Computed values

1. nickel disilicide, B-steps, running along a close-packed direction with triangular microfacets, on the (111) surface, fluorite structure, unreconstructed, full Si-Ni-Si trilayer termination, stoichiometric single-layer step on vicinal (221), terrace width 11.0 Å, most stable edge in PBEsol at midpoint chemical potentials, lowest-coordinated edge atom 6-fold Ni: LDA on rescaled PBEsol geometries (remark: the same calculation in r2SCAN+rVV10 missed its lab check) step formation energy per period 389 meV, step formation energy per length 102.7 meV/Å
2. CoSi2, A step (close-packed, with a square microfacet) on the (111) surface, fluorite structure, unreconstructed, terrace ending in a whole Si-Co-Si layer, one layer high, from the vicinal (112) surface with terraces 8.7 Å wide, lowest-energy edge termination in PBEsol at midway chemical potentials, whose least coordinated atom is Si with 5 neighbours, with 1 more Si atom per period than the crystal and its terraces would have: RPBE on rescaled PBEsol geometries (remark: the same calculation in r2SCAN+rVV10 missed its lab check) step formation energy per period (chemical potentials midway between the pure elements' limits) 814 meV, step formation energy per length (chemical potentials midway between the pure elements' limits) 213.9 meV/Å, step formation energy per period (Co-rich, at pure Co's chemical potential) 1132 meV, step formation energy per period (Si-rich, at pure Si's chemical potential) 496 meV
3. Al (space group Fm-3m), open step along [11-2] on the (111) surface, unreconstructed, one layer high, from the vicinal (465) surface with terraces 14.2 Å wide: r2SCAN+rVV10 on rescaled PBEsol geometries (remark: this method missed its lab check) step formation energy per period 491 meV, step formation energy per length 100.7 meV/Å
4. rhodium (space group Fm3̄m), B-steps, running along a close-packed direction with triangular microfacets, on the (111) surface, no reconstruction, monolayer-high, from the (775) vicinal surface with 14.6 Å wide terraces: LDA on rescaled PBEsol geometries (remark: the same calculation in r2SCAN+rVV10 missed its lab check) step formation energy per period 553 meV, step formation energy per length 208.2 meV/Å
5. molybdenum (space group Im3̄m), [11̄1]-oriented step edge on the (110) face, no reconstruction, monolayer-high, from the (4 3 1̄) vicinal surface with 8.9 Å wide terraces: r2SCAN+rVV10 on rescaled PBEsol geometries (remark: this method missed its lab check) step formation energy per period 475 meV, step formation energy per length 174.2 meV/Å
6. nickel monoaluminide (space group Pm3̄m), [011]-oriented step edge on the aluminum-terminated (100) face, unreconstructed single-layer step, from vicinal (6 1̄ 1) with terrace width 12.2 Å, most stable edge termination in PBEsol at midpoint chemical potentials, its lowest-coordinated atom being 7-fold coordinated Al, deficient by 1 Al per period relative to the bulk and terraces: RPBE on rescaled PBEsol geometries (remark: the same calculation in r2SCAN+rVV10 missed its lab check) step formation energy per period (chemical potentials midway between the pure elements' limits) 135 meV, step formation energy per length (chemical potentials midway between the pure elements' limits) 32.7 meV/Å, step formation energy per period (Ni-rich, at pure Ni's chemical potential) -509 meV, step formation energy per period (Al-rich, at pure Al's chemical potential) 779 meV
7. Cu (space group Fm-3m), A step (close-packed, with a square microfacet) on the (111) surface, unreconstructed, one layer high, from the vicinal (335) surface with terraces 8.0 Å wide: RPBE on rescaled PBEsol geometries (remark: the same calculation in r2SCAN+rVV10 missed its lab check) step formation energy per period 237 meV, step formation energy per length 91.2 meV/Å
8. ruthenium (space group P6₃/mmc), open step edge parallel to [11̄00] between (0001) terraces, unreconstructed monolayer-high steps modeled by a (112̄8) vicinal slab with 5.4 Å terraces, mean value for the two steps that alternate: LDA on rescaled PBEsol geometries (remark: the same calculation in r2SCAN+rVV10 missed its lab check) step formation energy per period 1291 meV, step formation energy per length 278.5 meV/Å